When La5Ir2O12 (space group C2/m) is calculated with r2SCAN, the computed direct band gap is 0.31 eV.